DFT results

We ran DFT (r2SCAN) on tetragonal Ir2FeAl in P4/mmm and found that its magnetocrystalline anisotropy field from self-consistent r2SCAN calculations is 20.6 T, its κ (magnetic hardness, r2SCAN, self-consistent) is 3.28, its upper bound on (BH)_max from self-consistent r2SCAN is 183 kJ/m³ and its r²SCAN-calculated μ_0M_s is 0.96 T.